Computed values

Calculations on the (100) surface of KBaAsO4 [Pnma] (ending in K over O, 2 O, As and BaO) with DFT-r2SCAN yield an energy of filled surface states above the top of the valence band of 0.76 eV, an unoccupied surface-state depth (Ec − Ess) of 0.14 eV and a directionally averaged tensile surface stress of 0.2 N/m. Calculations on the (20-1) surface of Sr2Co(BO3)2 [C2/m] (ending in O over B) with r2SCAN+U yield an energy of filled surface states above the top of the valence band of 0.74 eV and a directionally averaged tensile surface stress of -0.5 N/m. With r2SCAN+rVV10, we obtain for the copper aluminum selenide (100) surface [P42/m] (top layer half a layer of Cu, then Se) an energy of filled surface states above the top of the valence band of 0.10 eV and a directionally averaged tensile surface stress of 0.1 N/m. With DFT-r2SCAN, we obtain for the (100) surface of YOF [Pnma] (ending in O over Y) an energy of filled surface states above the top of the valence band of 0.69 eV, an unoccupied surface-state depth (Ec − Ess) of 0.91 eV and a directionally averaged tensile surface stress of 0.8 N/m. With DFT-r2SCAN, we obtain for the TbMoO4F (010) surface [P21/c] (top layer O, then O) (remark: 4f levels left out) an energy of filled surface states above the top of the valence band of 0.19 eV and a directionally averaged tensile surface stress of 0.7 N/m. With DFT-r2SCAN, we obtain for the ZnAlON (010) surface [Pmc21] (top layer Zn, then N) an energy of filled surface states above the top of the valence band of 0.43 eV, an unoccupied surface-state depth (Ec − Ess) of 0.27 eV and a directionally averaged tensile surface stress of -0.7 N/m. With DFT-r2SCAN, we obtain for the double perovskite Sr2CaIrO6 (10-1) surface (top layer O, then O) an energy of filled surface states above the top of the valence band of 0.51 eV and a directionally averaged tensile surface stress of 0.3 N/m. With DFT-r2SCAN, we obtain for the tri-α-PbO2-type zinc tantalate (131) surface (top layer 2 O, then O) an energy of filled surface states above the top of the valence band of 0.18 eV and a directionally averaged tensile surface stress of 1.8 N/m. With DFT-r2SCAN, we obtain for the sodium biselenate (011) surface [P21/c] (top layer O, then O and O) an energy of filled surface states above the top of the valence band of 0.29 eV and a directionally averaged tensile surface stress of 0.2 N/m. Calculations on the (001) surface of BaCoP2O7 [P-1] (ending in BaO over PO2) with r2SCAN+U yield an energy of filled surface states above the top of the valence band of 0.55 eV and a directionally averaged tensile surface stress of -0.3 N/m. Calculations on the (30-1) surface of LaEr3S6 [P21/m] (ending in 2 S over S) with DFT-r2SCAN (remark: 4f levels left out) yield an energy of filled surface states above the top of the valence band of 0.49 eV, an unoccupied surface-state depth (Ec − Ess) of 0.20 eV and a directionally averaged tensile surface stress of 1.1 N/m. With DFT-r2SCAN, we obtain for the LiYSiO4 (12-1) surface [P21/c] (top layer O, then O and 2 O) an energy of filled surface states above the top of the valence band of 0.54 eV, an unoccupied surface-state depth (Ec − Ess) of 0.47 eV and a directionally averaged tensile surface stress of 1.0 N/m. Calculations on the iron(III) phosphate (010) surface [Cmcm] (top layer half a layer of Fe, then 2 O) with r2SCAN+U yield an energy of filled surface states above the top of the valence band of 0.15 eV and a directionally averaged tensile surface stress of -1.8 N/m. With DFT-r2SCAN, we obtain for the alpha-distrontium diphosphate (001) surface (top layer O (out of 3 O), then P, O, 2 O (out of 3 O) and Sr) an energy of filled surface states above the top of the valence band of 1.83 eV, an unoccupied surface-state depth (Ec − Ess) of 0.78 eV and a directionally averaged tensile surface stress of 0.2 N/m. With DFT-r2SCAN, we obtain for the (010) surface of Ca5Al6O14 [Cmc21] (ending in 2 O (out of CaO2) over half a plane of Al2O2, Ca (out of CaO2) and 2 O) an energy of filled surface states above the top of the valence band of 1.32 eV, an unoccupied surface-state depth (Ec − Ess) of 0.66 eV and a directionally averaged tensile surface stress of 0.3 N/m. With DFT-r2SCAN, we obtain for the Na2Nb2(P2O7)3 (0001) surface [P63/m] (top layer half a layer of Na, then Nb) an energy of filled surface states above the top of the valence band of 0.49 eV, an unoccupied surface-state depth (Ec − Ess) of 0.74 eV and a directionally averaged tensile surface stress of -0.5 N/m.